DFT results

PBEsol run on cubic ZrFeRhIn (F-43m, cubic) finished: volume = 15.7 Å³ per atom
SCAN+rVV10 run on trigonal Sr2YO3 (P-3m1, trigonal), ordered P3m1 structure with 17% unlike-atom pairs (remark: doubtful: it includes the strain energy of another functional's geometry) finished: formation energy = -3.09 eV per atom
HISS run on La4Zn4Mg3In (Pm), on the lattice of La4Zn4Al3In finished: density of states within about 0.4 eV of the Fermi level = 0.569 states/eV per atom
TPSS run on monoclinic BaSr3Au4Pb4 (C2/m, monoclinic) finished: density of states within about 0.4 eV of the Fermi level = 0.550 states/eV per atom